First-principles data

- Ta4W3Mo4 [C2/m]: EAM (force field) (remark: without LO-TO splitting) ω_max(Γ) 242 cm^-1
- Mo2CoNi [P4/mmm], neutral Co vacancy, 32-atom cell: GGA-PBEsol electronic density of states near the Fermi level (within about 0.4 eV) 0.890 states/eV per atom, spin polarization near the Fermi level 0.91 %, net spin magnetic moment per cell 0.378 μB, largest local spin magnetic moment μ_spin 0.132 μB
- Fe3Al2Si3 [P-1], Zn substituting for Al (15-fold site), 1 in 8: DFT-LDA computed E_LUMO − E_HOMO 0.000 eV
- ordered NbMoS3.5Se0.5 [P3m1]: TM electronic density of states near the Fermi level (within about 0.4 eV) 0.364 states/eV per atom
- wolframite-type MgMoO4 [P2/c], (010) face, t_film = 5.7 Å: CHGNet 0.3.0 (machine-learned potential) E_surf 0.33 J/m2
- Cu2Al2SSe3 [C2]: WC (remark: doubtful: it includes the strain energy of another functional's geometry) formation energy per atom -0.66 eV per atom
- MgZrAg [P4/nmm]: r²SCAN+SOC computed E_g 0.00 eV
- ordered In0.75Ga0.25Sb [I-42m], neutral In vacancy (site 2 of 2), periodic cell with 40 atoms: r2SCAN meta-GGA computed E_LUMO − E_HOMO 0.000 eV
- PdP2S6 [C2], free-standing 2D crystal, 3 monolayers: HSE06+D3 cleavage energy 0.23 J/m2
- InGa2As2Sb [I-4m2], (100) surface, 8.4 Å film: optPBE-vdW (remark: doubtful: it includes the strain energy of another functional's geometry) E_surf 0.56 J/m2
- ordered Hf0.5Zr0.5NbS4 [C2/m]: rVV10 electronic density of states near the Fermi level (within about 0.4 eV) 0.387 states/eV per atom
- ordered Hf0.6Ti0.4Se2, free-standing 2D crystal: HSE06 hybrid DFT computed widest gap in the density of states around E_F 0.731 eV, computed E_LUMO − E_HOMO 0.731 eV
- SnSe5 [C2/m], free-standing 2D crystal, 4 monolayers: r2SCAN meta-GGA EA 5.26 eV
- Co2Ni3PtSi6 [Pm]: PET-OMat-S (machine-learned potential) bulk elastic modulus 183 GPa
- ordered Sc0.5In0.5N [Pmc21], Sn-for-Sc substitution, site fraction 1/8: DFT-LDA computed widest gap in the density of states around E_F 1.515 eV, computed E_LUMO − E_HOMO 0.000 eV
- CsSrSbBr6 [P312], neutral Sb-on-Br antisite, 27-atom cell: GGA-PBEsol (remark: doubtful) computed widest gap in the density of states around E_F 1.177 eV
- PbO2 [Pnma], Si substituting for O (4-fold site), 1 in 16: r2SCAN meta-GGA (remark: doubtful: the average over energy may be far from the value at the Fermi level itself, and can even change the other way) electronic density of states near the Fermi level (within about 0.4 eV) 0.099 states/eV per atom
- Zr4CuP [P4/mcc], C-for-P substitution, site fraction 1/4: r2SCAN meta-GGA a-axis lattice constant 6.433 Å, cell length c 5.358 Å, average distance from the dopant site to its 10 nearest neighbors 2.666 Å, relative change in volume per atom -1.932 %
- WReS4 [P-1], free-standing 2D crystal, 1 ML: r²SCAN+D3(BJ) VBM depth below vacuum 5.92 eV
- YScCu2Ga2 [P-3m1], Zr-for-Sc substitution, site fraction 1/6: GGA-PBEsol ΔE_sub 0.22 eV
- Pt2Te [P63/mmc], (0001) surface, 8.7 Å film: r2SCAN meta-GGA E_surf 1.99 J/m2
- TiS2 [I41/amd], Fe-for-Ti substitution, site fraction 1/8: PET-OMat-S (machine-learned potential) ΔE_sub 3.31 eV
- BaSr2FeO5, slab model of the (010) surface, approximately 12 Å thick, indexed in the ordered unit cell, with S on the outermost O sites: GGA-PBEsol mean NN distance 2.157 Å, z_max − z_min of the atomic positions 12.85 Å, nearest-neighbor distance between a substituted site and the rest of the film 2.470 Å
- TiW2 [I4/mmm], neutral interstitial O atom, periodic cell with 27 atoms: r2SCAN meta-GGA maximum displacement of a host atom from its unrelaxed position 0.406 Å